Relaxed structures from a DFT study of Sn at the coincidence interface of Mo(110) with Si-terminated 3C-SiC(111)

They can include metastable forms and reference structures, such as a clean host or a free molecule. Learned potentials proposed many of the starting structures, and made any amorphous part.

A periodic cell (C40Mo69Si40Sn), relaxed in r2SCAN with the first 32 atoms held:
150
Lattice="-2.7286 7.7175 0 -10.9142 0 0 0.1092 -0.5503 23.1472" pbc="T T T"
Si -10.949 0.038 20.033
Si -5.492 0.038 20.033
Si -10.917 6.227 20.016
Si -5.46 6.227 20.016
Si -8.182 1.572 20.094
Si -2.725 1.572 20.094
Si -10.912 3.148 20.081
Si -5.455 3.148 20.081
Si -8.202 4.701 20.083
Si -2.745 4.701 20.083
C -7.278 0.025 20.551
C -1.821 0.025 20.551
C -10.006 4.699 20.576
C -4.549 4.699 20.576
C -12.711 6.24 20.667
C -7.254 6.24 20.667
C -10.028 1.592 20.796
C -4.571 1.592 20.796
C -7.26 3.145 20.77
C -1.803 3.145 20.77
Mo -10.318 -0.107 22.623
Mo -4.861 -0.107 22.623
Mo -8.581 2.448 22.64
Mo -3.124 2.448 22.64
Mo -12.339 5.031 22.587
Mo -6.882 5.031 22.587
Mo -7.63 -0.115 22.688
Mo -2.173 -0.115 22.688
Mo -11.343 2.441 22.689
Mo -5.886 2.441 22.689
Mo -9.587 5.02 22.696
Mo -4.13 5.02 22.696
Mo -9.615 1.707 1.712
Mo -6.874 1.723 1.674
Mo -4.154 1.709 1.712
Mo -1.42 1.724 1.677
Mo -10.556 4.275 1.666
Mo -7.819 4.295 1.703
Mo -5.095 4.276 1.666
Mo -2.364 4.292 1.705
Mo -11.465 6.842 1.704
Mo -6.005 6.845 1.703
Mo -8.702 6.862 1.717
Mo -3.246 6.863 1.722
Mo -10.552 0.419 3.912
Mo -7.82 0.421 3.932
Mo -5.085 0.421 3.908
Mo -2.354 0.418 3.934
Mo -11.458 2.995 3.918
Mo -8.723 2.996 3.895
Mo -5.99 2.994 3.913
Mo -3.259 3 3.908
Mo -12.356 5.567 3.918
Mo -9.635 5.581 3.923
Mo -6.886 5.561 3.919
Mo -4.17 5.581 3.931
Mo -9.666 1.711 6.116
Mo -6.905 1.705 6.101
Mo -4.176 1.705 6.124
Mo -1.459 1.711 6.139
Mo -10.542 4.282 6.11
Mo -7.825 4.28 6.106
Mo -5.057 4.263 6.132
Mo -11.461 6.86 6.137
Mo -8.723 6.851 6.121
Mo -6.009 6.858 6.136
Mo -2.357 4.273 6.154
Mo -3.268 6.847 6.155
Mo -8.811 2.952 8.223
Mo -7.919 0.443 8.346
Mo -5.923 2.982 8.265
Mo -6.835 5.527 8.311
Mo -10.624 0.391 8.444
Mo -5.184 0.428 8.398
Mo -2.466 0.466 8.396
Mo -11.427 2.972 8.396
Mo -3.283 3.008 8.409
Mo -12.294 5.483 8.39
Mo -9.561 5.616 8.38
Mo -4.117 5.635 8.427
Sn -7.447 3.501 10.407
Mo -7.155 -0.172 10.629
Mo -9.914 1.621 10.637
Mo -4.428 1.582 10.608
Mo -1.859 3.169 10.621
Mo -10.219 4.648 10.608
Mo -4.748 4.571 10.633
Mo -12.928 6.232 10.65
Mo -7.375 6.423 10.614
Mo -1.63 -0.01 10.655
Si -5.505 0.077 12.547
Si -8.209 1.597 12.54
Si -2.752 1.587 12.538
Si -10.969 3.125 12.526
Si -2.802 4.673 12.525
Si -10.984 6.225 12.543
Si -5.489 6.232 12.515
Si -10.933 0.054 12.569
Si -5.523 3.123 12.56
Si -8.253 4.718 12.616
C -1.843 0.05 13.169
C -7.316 0.051 13.165
C -10.029 1.597 13.151
C -4.579 1.598 13.156
C -7.324 3.142 13.214
C -1.856 3.135 13.155
C -10.056 4.676 13.161
C -4.599 4.673 13.153
C -12.775 6.213 13.176
C -7.305 6.246 13.163
Si -10.032 1.598 15.049
Si -1.852 3.134 15.046
Si -4.583 4.68 15.046
Si -7.306 0.048 15.054
Si -1.845 0.049 15.052
Si -4.577 1.595 15.052
Si -7.312 3.135 15.085
Si -10.041 4.676 15.06
Si -12.762 6.217 15.056
Si -7.294 6.228 15.058
C -9.117 0.055 15.645
C -3.655 0.059 15.649
C -9.111 6.22 15.649
C -6.39 1.586 15.667
C -0.934 1.593 15.654
C -9.128 3.138 15.672
C -3.665 3.139 15.653
C -11.848 4.671 15.651
C -6.387 4.678 15.659
C -3.658 6.219 15.652
Si -9.108 0.051 17.544
Si -3.649 0.053 17.547
Si -11.841 4.674 17.55
Si -6.388 1.591 17.567
Si -0.932 1.595 17.56
Si -9.121 3.14 17.573
Si -3.659 3.141 17.564
Si -6.381 4.678 17.553
Si -9.111 6.216 17.554
Si -3.655 6.217 17.554
C -10.911 0.053 18.145
C -5.452 0.051 18.148
C -10.931 6.219 18.116
C -5.473 6.222 18.12
C -8.209 1.604 18.179
C -2.751 1.607 18.177
C -10.935 3.124 18.177
C -5.475 3.125 18.174
C -8.181 4.674 18.168
C -2.725 4.675 18.166

A slab (C40Mo69Si40Sn, net moment 2 μB), relaxed in r2SCAN with the first 32 atoms held:
150
Lattice="-2.7286 7.7175 0 -10.9142 0 0 0 0 34.14" pbc="T T F"
Si -5.492 0.038 13.994
Si -0.035 0.038 13.994
Si -10.912 3.148 14.042
Si -5.455 3.148 14.042
Si -8.202 4.701 14.045
Si -2.745 4.701 14.045
Si -10.917 6.227 13.978
Si -5.46 6.227 13.978
Si -8.182 1.572 14.055
Si -2.725 1.572 14.055
C -7.278 0.025 14.513
C -1.821 0.025 14.513
C -10.006 4.699 14.537
C -4.549 4.699 14.537
C -12.711 6.24 14.628
C -7.254 6.24 14.628
C -7.26 3.145 14.731
C -1.803 3.145 14.731
C -10.028 1.592 14.758
C -4.571 1.592 14.758
Mo -12.339 5.031 16.548
Mo -6.882 5.031 16.548
Mo -11.343 2.441 16.65
Mo -8.581 2.448 16.601
Mo -5.886 2.441 16.65
Mo -3.124 2.448 16.601
Mo -13.046 7.61 16.584
Mo -10.358 7.602 16.65
Mo -7.589 7.61 16.584
Mo -4.901 7.602 16.65
Mo -9.587 5.02 16.657
Mo -4.13 5.02 16.657
Si -5.511 0.048 6.502
Si -0.054 0.048 6.502
Si -8.242 1.587 6.505
Si -2.785 1.587 6.505
Si -10.97 3.136 6.501
Si -5.512 3.136 6.501
Si -8.239 4.677 6.5
Si -2.782 4.677 6.5
Si -10.966 6.224 6.502
Si -5.509 6.224 6.502
C -7.318 0.047 7.099
C -1.861 0.047 7.099
C -10.051 1.594 7.099
C -4.594 1.594 7.099
C -7.324 3.131 7.096
C -1.867 3.131 7.096
C -10.049 4.68 7.095
C -4.592 4.68 7.095
C -12.776 6.221 7.094
C -7.318 6.221 7.094
Si -7.311 0.047 8.998
Si -1.854 0.047 8.998
Si -10.044 1.594 9.001
Si -4.587 1.594 9.001
Si -7.317 3.132 8.998
Si -1.86 3.132 8.998
Si -10.041 4.679 8.997
Si -4.584 4.679 8.997
Si -12.766 6.221 8.996
Si -7.309 6.221 8.996
C -9.122 0.054 9.605
C -3.665 0.054 9.605
C -6.401 1.59 9.619
C -0.944 1.59 9.619
C -9.128 3.137 9.62
C -3.671 3.137 9.62
C -11.852 4.671 9.606
C -6.395 4.671 9.606
C -9.117 6.221 9.611
C -3.66 6.221 9.612
Si -3.655 0.05 11.498
Si -9.112 0.05 11.498
Si -6.395 1.593 11.516
Si -0.937 1.593 11.516
Si -9.121 3.14 11.52
Si -3.664 3.14 11.52
Si -11.844 4.674 11.501
Si -6.387 4.675 11.5
Si -9.115 6.217 11.507
Si -3.658 6.217 11.507
C -10.914 0.053 12.111
C -5.456 0.052 12.111
C -8.213 1.605 12.143
C -2.756 1.604 12.143
C -10.937 3.124 12.139
C -5.48 3.124 12.139
C -8.185 4.675 12.132
C -2.728 4.674 12.132
C -10.934 6.219 12.082
C -5.477 6.219 12.082
Mo -9.498 1.159 18.833
Mo -6.762 1.177 18.795
Mo -4.042 1.159 18.835
Mo -1.303 1.176 18.794
Mo -10.44 3.722 18.785
Mo -7.705 3.746 18.823
Mo -4.988 3.725 18.783
Mo -2.248 3.743 18.821
Mo -11.349 6.295 18.821
Mo -8.591 6.311 18.841
Mo -5.895 6.301 18.822
Mo -3.135 6.309 18.84
Mo -11.337 2.448 21.037
Mo -8.603 2.446 21.036
Mo -5.871 2.45 21.047
Mo -3.151 2.45 21.017
Mo -12.231 5.013 21.04
Mo -6.777 5.015 21.035
Mo -4.051 5.035 21.044
Mo -13.146 7.596 21.029
Mo -7.704 7.6 21.043
Mo -9.516 5.033 21.055
Mo -10.421 7.587 21.064
Mo -4.971 7.59 21.061
Mo -1.326 1.167 23.249
Mo -6.798 1.139 23.277
Mo -4.072 1.15 23.29
Mo -9.522 1.165 23.27
Mo -10.416 3.741 23.283
Mo -7.693 3.735 23.271
Mo -4.962 3.727 23.264
Mo -2.234 3.744 23.274
Mo -11.343 6.319 23.275
Mo -8.597 6.301 23.272
Mo -5.885 6.313 23.263
Mo -3.141 6.302 23.258
Mo -8.566 2.449 25.514
Mo -3.121 2.44 25.512
Mo -11.325 2.464 25.492
Mo -5.871 2.484 25.472
Mo -12.254 5.033 25.535
Mo -9.527 5.03 25.491
Mo -4.071 5.021 25.494
Mo -6.814 5.057 25.495
Mo -13.141 7.596 25.517
Mo -10.426 7.558 25.469
Mo -4.948 7.585 25.483
Mo -7.726 7.609 25.57
Mo -7.701 3.861 27.534
Mo -3.906 1.154 27.571
Mo -9.598 1.283 27.589
Mo -10.426 3.639 27.563
Mo -5.037 3.727 27.61
Mo -2.278 3.706 27.575
Mo -5.764 6.274 27.646
Mo -3.26 6.303 27.628
Mo -1.283 1.141 27.66
Sn -6.72 1.124 27.939

A slab (C40Mo70Si40Sn, net moment 2.1 μB), relaxed in r2SCAN with the first 32 atoms held:
151
Lattice="-2.7286 7.7175 0 -10.9142 0 0 0 0 34.14" pbc="T T F"
Si -5.492 0.038 13.994
Si -0.035 0.038 13.994
Si -10.912 3.148 14.042
Si -5.455 3.148 14.042
Si -8.202 4.701 14.045
Si -2.745 4.701 14.045
Si -10.917 6.227 13.978
Si -5.46 6.227 13.978
Si -8.182 1.572 14.055
Si -2.725 1.572 14.055
C -7.278 0.025 14.513
C -1.821 0.025 14.513
C -10.006 4.699 14.537
C -4.549 4.699 14.537
C -12.711 6.24 14.628
C -7.254 6.24 14.628
C -7.26 3.145 14.731
C -1.803 3.145 14.731
C -10.028 1.592 14.758
C -4.571 1.592 14.758
Mo -12.339 5.031 16.548
Mo -6.882 5.031 16.548
Mo -11.343 2.441 16.65
Mo -8.581 2.448 16.601
Mo -5.886 2.441 16.65
Mo -3.124 2.448 16.601
Mo -13.046 7.61 16.584
Mo -10.358 7.602 16.65
Mo -7.589 7.61 16.584
Mo -4.901 7.602 16.65
Mo -9.587 5.02 16.657
Mo -4.13 5.02 16.657
Sn -7.327 0.047 4.439
Si -5.567 0.046 6.496
Si -0.049 0.049 6.492
Si -8.209 1.541 6.501
Si -2.793 1.583 6.495
Si -10.964 3.138 6.491
Si -5.513 3.136 6.491
Si -8.241 4.668 6.492
Si -2.774 4.681 6.488
Si -5.518 6.228 6.491
Si -10.935 6.268 6.5
C -1.861 0.047 7.087
C -10.037 1.592 7.078
C -4.608 1.585 7.08
C -7.324 3.12 7.08
C -1.867 3.128 7.084
C -10.05 4.688 7.08
C -4.591 4.684 7.082
C -12.761 6.226 7.076
C -7.333 6.224 7.074
C -7.318 0.046 7.254
Si -1.854 0.047 8.989
Si -10.04 1.592 8.992
Si -4.592 1.592 8.992
Si -7.317 3.128 8.991
Si -1.86 3.131 8.988
Si -10.041 4.681 8.991
Si -4.584 4.679 8.986
Si -12.762 6.223 8.988
Si -7.314 6.221 8.987
Si -7.311 0.046 9.081
C -9.133 0.053 9.626
C -3.666 0.053 9.597
C -6.396 1.599 9.641
C -0.942 1.59 9.609
C -9.128 3.137 9.611
C -3.672 3.136 9.609
C -11.852 4.671 9.599
C -6.396 4.671 9.594
C -9.113 6.211 9.633
C -3.658 6.22 9.601
Si -9.12 0.049 11.509
Si -3.655 0.05 11.493
Si -6.39 1.6 11.527
Si -0.937 1.593 11.51
Si -9.12 3.139 11.516
Si -3.663 3.139 11.514
Si -11.844 4.674 11.496
Si -6.386 4.675 11.495
Si -9.11 6.21 11.519
Si -3.658 6.216 11.501
C -10.919 0.052 12.114
C -5.455 0.052 12.113
C -8.214 1.605 12.146
C -2.756 1.604 12.139
C -10.936 3.123 12.136
C -5.476 3.128 12.142
C -8.181 4.67 12.135
C -2.728 4.674 12.127
C -10.934 6.218 12.084
C -5.477 6.219 12.078
Mo -9.494 1.164 18.832
Mo -6.759 1.182 18.796
Mo -4.039 1.163 18.834
Mo -1.3 1.18 18.792
Mo -10.439 3.728 18.786
Mo -7.704 3.749 18.82
Mo -4.984 3.73 18.783
Mo -2.246 3.749 18.821
Mo -11.344 6.302 18.824
Mo -8.59 6.316 18.836
Mo -5.89 6.303 18.827
Mo -3.129 6.316 18.839
Mo -11.33 2.457 21.037
Mo -8.6 2.457 21.035
Mo -5.868 2.457 21.037
Mo -3.143 2.457 21.014
Mo -12.225 5.022 21.045
Mo -6.778 5.028 21.029
Mo -13.145 7.6 21.025
Mo -7.698 7.606 21.042
Mo -9.508 5.042 21.052
Mo -4.049 5.034 21.051
Mo -10.419 7.591 21.06
Mo -4.963 7.598 21.059
Mo -1.321 1.176 23.25
Mo -9.508 1.174 23.275
Mo -6.78 1.158 23.275
Mo -4.059 1.164 23.276
Mo -7.687 3.745 23.273
Mo -4.957 3.741 23.254
Mo -10.413 3.76 23.279
Mo -2.222 3.754 23.274
Mo -11.325 6.328 23.285
Mo -8.597 6.308 23.287
Mo -5.876 6.321 23.254
Mo -3.132 6.315 23.256
Mo -11.308 2.468 25.494
Mo -8.595 2.46 25.471
Mo -5.884 2.455 25.494
Mo -3.138 2.461 25.511
Mo -12.238 5.045 25.54
Mo -9.516 5.039 25.523
Mo -6.789 5.039 25.504
Mo -4.057 5.037 25.478
Mo -13.131 7.6 25.504
Mo -10.405 7.601 25.524
Mo -7.683 7.594 25.541
Mo -4.95 7.602 25.479
Mo -1.284 1.133 27.63
Mo -9.592 1.239 27.611
Mo -3.992 1.197 27.568
Mo -6.809 1.308 27.571
Mo -10.384 3.616 27.567
Mo -7.595 3.685 27.613
Mo -2.284 3.729 27.568
Mo -4.993 3.791 27.63
Mo -5.756 6.301 27.633
Mo -3.249 6.343 27.633

A slab (C40Mo69Si40Sn, net moment 1.9 μB), relaxed in r2SCAN with the first 32 atoms held:
150
Lattice="-2.7286 7.7175 0 -10.9142 0 0 0 0 34.14" pbc="T T F"
Si -5.492 0.038 13.994
Si -0.035 0.038 13.994
Si -10.912 3.148 14.042
Si -5.455 3.148 14.042
Si -8.202 4.701 14.045
Si -2.745 4.701 14.045
Si -10.917 6.227 13.978
Si -5.46 6.227 13.978
Si -8.182 1.572 14.055
Si -2.725 1.572 14.055
C -7.278 0.025 14.513
C -1.821 0.025 14.513
C -10.006 4.699 14.537
C -4.549 4.699 14.537
C -12.711 6.24 14.628
C -7.254 6.24 14.628
C -7.26 3.145 14.731
C -1.803 3.145 14.731
C -10.028 1.592 14.758
C -4.571 1.592 14.758
Mo -12.339 5.031 16.548
Mo -6.882 5.031 16.548
Mo -11.343 2.441 16.65
Mo -8.581 2.448 16.601
Mo -5.886 2.441 16.65
Mo -3.124 2.448 16.601
Mo -13.046 7.61 16.584
Mo -10.358 7.602 16.65
Mo -7.589 7.61 16.584
Mo -4.901 7.602 16.65
Mo -9.587 5.02 16.657
Mo -4.13 5.02 16.657
Si -5.511 0.049 6.502
Si -0.054 0.049 6.502
Si -8.242 1.587 6.505
Si -2.785 1.587 6.505
Si -10.97 3.136 6.501
Si -5.512 3.136 6.501
Si -8.239 4.677 6.5
Si -2.782 4.677 6.5
Si -10.966 6.224 6.502
Si -5.509 6.224 6.502
C -7.318 0.047 7.099
C -1.861 0.047 7.099
C -10.051 1.594 7.099
C -4.594 1.594 7.099
C -7.324 3.131 7.096
C -1.867 3.131 7.096
C -10.049 4.68 7.095
C -4.592 4.68 7.095
C -12.776 6.221 7.094
C -7.318 6.221 7.094
Si -7.311 0.047 8.999
Si -1.854 0.047 8.998
Si -10.044 1.594 9.001
Si -4.587 1.594 9.001
Si -7.317 3.132 8.998
Si -1.86 3.132 8.998
Si -10.041 4.679 8.997
Si -4.584 4.679 8.997
Si -12.766 6.221 8.996
Si -7.309 6.221 8.996
C -9.122 0.054 9.605
C -3.665 0.054 9.605
C -6.401 1.59 9.619
C -0.944 1.59 9.619
C -9.128 3.138 9.62
C -3.671 3.137 9.62
C -11.852 4.671 9.606
C -6.395 4.671 9.606
C -9.117 6.221 9.611
C -3.66 6.221 9.611
Si -9.112 0.05 11.498
Si -3.655 0.05 11.498
Si -6.395 1.593 11.516
Si -0.938 1.593 11.516
Si -9.121 3.14 11.52
Si -3.664 3.14 11.52
Si -11.844 4.675 11.501
Si -6.387 4.675 11.5
Si -9.115 6.217 11.507
Si -3.658 6.217 11.507
C -10.914 0.052 12.111
C -5.456 0.053 12.111
C -8.213 1.604 12.144
C -2.756 1.604 12.143
C -10.937 3.124 12.139
C -5.48 3.124 12.139
C -8.185 4.675 12.132
C -2.728 4.674 12.132
C -10.934 6.219 12.082
C -5.477 6.219 12.082
Mo -9.495 1.162 18.836
Mo -6.76 1.179 18.796
Mo -4.041 1.16 18.836
Mo -1.301 1.179 18.792
Mo -10.439 3.727 18.783
Mo -7.705 3.746 18.819
Mo -4.986 3.729 18.784
Mo -2.249 3.745 18.822
Mo -11.347 6.298 18.823
Mo -8.59 6.315 18.835
Mo -5.89 6.3 18.83
Mo -3.133 6.316 18.835
Mo -11.339 2.455 21.041
Mo -8.602 2.451 21.033
Mo -5.871 2.452 21.04
Mo -3.145 2.451 21.021
Mo -12.227 5.022 21.035
Mo -9.511 5.034 21.046
Mo -6.784 5.027 21.034
Mo -13.148 7.595 21.025
Mo -7.7 7.605 21.049
Mo -4.046 5.025 21.056
Mo -10.415 7.587 21.061
Mo -4.966 7.592 21.06
Mo -9.508 1.167 23.266
Mo -6.788 1.156 23.278
Mo -4.065 1.153 23.279
Mo -1.324 1.163 23.25
Mo -7.688 3.741 23.278
Mo -4.962 3.737 23.25
Mo -2.225 3.737 23.285
Mo -10.415 3.754 23.27
Mo -11.328 6.316 23.274
Mo -8.6 6.311 23.289
Mo -5.875 6.315 23.255
Mo -3.142 6.309 23.264
Mo -11.305 2.449 25.486
Mo -5.865 2.441 25.508
Mo -8.602 2.467 25.467
Mo -3.133 2.469 25.489
Mo -12.236 5.029 25.537
Mo -9.53 5.038 25.521
Mo -6.789 5.039 25.491
Mo -4.054 5.028 25.461
Mo -13.115 7.586 25.491
Mo -10.413 7.597 25.526
Mo -7.698 7.572 25.509
Mo -4.975 7.608 25.51
Mo -1.217 1.095 27.607
Mo -9.553 1.245 27.602
Mo -6.849 1.362 27.579
Mo -10.404 3.611 27.567
Mo -7.655 3.715 27.586
Mo -2.326 3.665 27.577
Mo -5.009 3.809 27.622
Mo -5.661 6.251 27.644
Mo -3.203 6.299 27.625
Sn -4.018 1.164 28.078

A slab (C40Mo69Si40Sn, net moment 2 μB), relaxed in r2SCAN with the first 32 atoms held:
150
Lattice="-2.7286 7.7175 0 -10.9142 0 0 0 0 34.14" pbc="T T F"
Si -5.492 0.038 13.994
Si -0.035 0.038 13.994
Si -10.912 3.148 14.042
Si -5.455 3.148 14.042
Si -8.202 4.701 14.045
Si -2.745 4.701 14.045
Si -10.917 6.227 13.978
Si -5.46 6.227 13.978
Si -8.182 1.572 14.055
Si -2.725 1.572 14.055
C -7.278 0.025 14.513
C -1.821 0.025 14.513
C -10.006 4.699 14.537
C -4.549 4.699 14.537
C -12.711 6.24 14.628
C -7.254 6.24 14.628
C -7.26 3.145 14.731
C -1.803 3.145 14.731
C -10.028 1.592 14.758
C -4.571 1.592 14.758
Mo -12.339 5.031 16.548
Mo -6.882 5.031 16.548
Mo -11.343 2.441 16.65
Mo -8.581 2.448 16.601
Mo -5.886 2.441 16.65
Mo -3.124 2.448 16.601
Mo -13.046 7.61 16.584
Mo -10.358 7.602 16.65
Mo -7.589 7.61 16.584
Mo -4.901 7.602 16.65
Mo -9.587 5.02 16.657
Mo -4.13 5.02 16.657
Si -5.511 0.048 6.502
Si -0.054 0.049 6.502
Si -8.242 1.587 6.505
Si -2.785 1.587 6.505
Si -10.97 3.136 6.501
Si -5.512 3.136 6.501
Si -8.239 4.677 6.5
Si -2.782 4.677 6.5
Si -10.966 6.224 6.502
Si -5.509 6.224 6.502
C -7.318 0.047 7.099
C -1.861 0.047 7.099
C -10.051 1.594 7.099
C -4.594 1.594 7.099
C -7.324 3.131 7.096
C -1.867 3.131 7.096
C -10.049 4.68 7.095
C -4.592 4.68 7.095
C -12.776 6.221 7.094
C -7.319 6.221 7.094
Si -7.311 0.047 8.999
Si -1.854 0.047 8.999
Si -10.044 1.594 9.001
Si -4.587 1.594 9.001
Si -7.317 3.132 8.998
Si -1.86 3.132 8.998
Si -10.041 4.679 8.997
Si -4.584 4.679 8.997
Si -12.766 6.221 8.996
Si -7.309 6.221 8.996
C -9.122 0.054 9.605
C -3.665 0.054 9.605
C -6.401 1.59 9.619
C -0.944 1.59 9.62
C -9.128 3.138 9.62
C -3.671 3.137 9.62
C -11.853 4.671 9.606
C -6.395 4.671 9.606
C -9.117 6.221 9.612
C -3.66 6.221 9.612
Si -9.112 0.05 11.498
Si -3.655 0.05 11.498
Si -6.395 1.593 11.516
Si -0.938 1.593 11.516
Si -9.121 3.14 11.52
Si -3.664 3.14 11.52
Si -11.844 4.675 11.5
Si -6.387 4.675 11.5
Si -9.115 6.217 11.507
Si -3.658 6.217 11.507
C -10.913 0.053 12.111
C -5.456 0.053 12.111
C -8.213 1.605 12.144
C -2.756 1.604 12.143
C -10.937 3.124 12.139
C -5.48 3.124 12.139
C -8.185 4.675 12.132
C -2.728 4.675 12.132
C -10.934 6.219 12.082
C -5.477 6.219 12.082
Mo -9.497 1.159 18.833
Mo -6.761 1.177 18.795
Mo -4.041 1.156 18.836
Mo -1.308 1.176 18.794
Mo -10.442 3.722 18.783
Mo -7.707 3.746 18.822
Mo -4.984 3.722 18.787
Mo -2.248 3.748 18.818
Mo -11.344 6.299 18.823
Mo -8.589 6.312 18.837
Mo -5.892 6.297 18.825
Mo -3.131 6.313 18.838
Mo -11.336 2.449 21.035
Mo -8.599 2.445 21.042
Mo -5.876 2.446 21.033
Mo -3.149 2.439 21.022
Mo -12.234 5.009 21.044
Mo -6.778 5.016 21.03
Mo -13.152 7.59 21.02
Mo -7.701 7.597 21.039
Mo -9.512 5.032 21.053
Mo -4.061 5.026 21.06
Mo -10.427 7.582 21.058
Mo -4.964 7.585 21.058
Mo -4.944 3.726 23.243
Mo -6.77 1.139 23.292
Mo -9.528 1.171 23.265
Mo -4.06 1.16 23.271
Mo -1.328 1.17 23.252
Mo -7.683 3.718 23.264
Mo -2.224 3.748 23.272
Mo -10.418 3.752 23.277
Mo -11.341 6.325 23.275
Mo -8.604 6.279 23.259
Mo -5.888 6.314 23.274
Mo -3.139 6.308 23.254
Mo -8.617 2.442 25.467
Mo -5.87 2.446 25.505
Mo -11.309 2.474 25.498
Mo -3.144 2.452 25.517
Mo -6.726 4.909 25.482
Mo -12.25 5.037 25.522
Mo -9.516 5.017 25.521
Mo -4.035 5.031 25.479
Mo -13.161 7.601 25.505
Mo -10.535 7.597 25.501
Mo -4.942 7.595 25.498
Sn -7.797 7.424 25.808
Mo -9.59 1.257 27.627
Mo -6.846 1.341 27.583
Mo -10.389 3.629 27.565
Mo -7.567 3.662 27.645
Mo -2.267 3.755 27.581
Mo -5.692 6.273 27.639
Mo -1.286 1.184 27.653
Mo -3.885 1.347 27.695
Mo -4.938 3.793 27.689
Mo -3.237 6.347 27.66

A slab (C40Mo70Si40Sn, net moment 1.9 μB), relaxed in r2SCAN with the first 32 atoms held:
151
Lattice="-2.7286 7.7175 0 -10.9142 0 0 0 0 34.14" pbc="T T F"
Si -5.492 0.038 13.994
Si -0.035 0.038 13.994
Si -10.912 3.148 14.042
Si -5.455 3.148 14.042
Si -8.202 4.701 14.045
Si -2.745 4.701 14.045
Si -10.917 6.227 13.978
Si -5.46 6.227 13.978
Si -8.182 1.572 14.055
Si -2.725 1.572 14.055
C -7.278 0.025 14.513
C -1.821 0.025 14.513
C -10.006 4.699 14.537
C -4.549 4.699 14.537
C -12.711 6.24 14.628
C -7.254 6.24 14.628
C -7.26 3.145 14.731
C -1.803 3.145 14.731
C -10.028 1.592 14.758
C -4.571 1.592 14.758
Mo -12.339 5.031 16.548
Mo -6.882 5.031 16.548
Mo -11.343 2.441 16.65
Mo -8.581 2.448 16.601
Mo -5.886 2.441 16.65
Mo -3.124 2.448 16.601
Mo -13.046 7.61 16.584
Mo -10.358 7.602 16.65
Mo -7.589 7.61 16.584
Mo -4.901 7.602 16.65
Mo -9.587 5.02 16.657
Mo -4.13 5.02 16.657
Sn -3.694 0.05 4.388
Si -5.447 0.051 6.457
Si -2.813 1.543 6.461
Si -8.234 1.588 6.489
Si -10.97 3.133 6.483
Si -2.785 4.679 6.476
Si -10.958 6.224 6.485
Si -5.54 6.273 6.46
Si -0.075 0.049 6.553
Si -5.505 3.128 6.552
Si -8.229 4.693 6.555
C -1.88 3.115 7.047
C -7.29 0.048 7.053
C -10.047 1.593 7.089
C -7.323 3.131 7.097
C -10.051 4.677 7.09
C -4.603 4.704 7.051
C -12.772 6.22 7.081
C -1.855 0.049 7.154
C -4.6 1.608 7.155
C -7.324 6.214 7.155
Si -7.299 0.047 8.975
Si -1.849 0.049 9.022
Si -10.043 1.596 8.996
Si -4.591 1.601 9.024
Si -7.315 3.132 9.006
Si -1.866 3.126 8.973
Si -10.043 4.68 8.996
Si -4.586 4.689 8.981
Si -12.765 6.22 8.988
Si -7.312 6.218 9.024
C -9.115 0.053 9.589
C -3.665 0.056 9.622
C -6.406 1.588 9.626
C -0.941 1.598 9.62
C -9.128 3.139 9.619
C -3.67 3.148 9.613
C -11.856 4.666 9.592
C -6.39 4.669 9.612
C -9.124 6.222 9.617
C -3.657 6.219 9.614
Si -9.109 0.05 11.49
Si -3.654 0.051 11.506
Si -6.398 1.591 11.519
Si -0.936 1.598 11.515
Si -9.121 3.141 11.52
Si -3.661 3.145 11.516
Si -11.846 4.672 11.494
Si -6.382 4.673 11.504
Si -9.119 6.218 11.509
Si -3.656 6.215 11.508
C -10.912 0.054 12.107
C -5.458 0.052 12.114
C -8.215 1.604 12.144
C -2.755 1.608 12.143
C -10.936 3.126 12.139
C -5.478 3.122 12.14
C -8.184 4.675 12.131
C -2.726 4.675 12.133
C -10.937 6.218 12.08
C -5.475 6.219 12.085
Mo -9.495 1.163 18.833
Mo -6.759 1.181 18.795
Mo -4.04 1.162 18.834
Mo -1.301 1.18 18.792
Mo -10.44 3.728 18.787
Mo -7.705 3.748 18.82
Mo -4.985 3.73 18.783
Mo -2.247 3.748 18.821
Mo -11.345 6.302 18.824
Mo -8.591 6.315 18.837
Mo -5.891 6.302 18.827
Mo -3.13 6.315 18.839
Mo -11.332 2.455 21.037
Mo -8.602 2.454 21.035
Mo -5.87 2.454 21.037
Mo -3.146 2.454 21.014
Mo -12.228 5.019 21.046
Mo -6.781 5.025 21.03
Mo -13.148 7.597 21.026
Mo -7.701 7.604 21.042
Mo -9.511 5.039 21.053
Mo -4.052 5.032 21.051
Mo -10.422 7.588 21.06
Mo -4.966 7.596 21.059
Mo -1.326 1.17 23.25
Mo -9.513 1.168 23.275
Mo -6.785 1.152 23.275
Mo -4.064 1.159 23.276
Mo -7.692 3.739 23.273
Mo -4.962 3.736 23.254
Mo -2.227 3.749 23.274
Mo -10.418 3.754 23.279
Mo -11.33 6.322 23.285
Mo -8.603 6.302 23.287
Mo -5.881 6.316 23.254
Mo -3.137 6.31 23.256
Mo -5.89 2.448 25.494
Mo -11.315 2.461 25.494
Mo -8.601 2.453 25.471
Mo -3.144 2.453 25.511
Mo -12.244 5.038 25.54
Mo -9.523 5.031 25.523
Mo -6.796 5.032 25.505
Mo -4.063 5.03 25.479
Mo -13.138 7.593 25.504
Mo -10.411 7.594 25.524
Mo -7.69 7.587 25.541
Mo -4.956 7.595 25.48
Mo -1.291 1.125 27.63
Mo -9.599 1.232 27.61
Mo -4 1.189 27.569
Mo -6.816 1.299 27.572
Mo -10.392 3.609 27.567
Mo -7.601 3.676 27.613
Mo -2.29 3.72 27.568
Mo -5 3.782 27.63
Mo -5.762 6.292 27.633
Mo -3.255 6.334 27.633
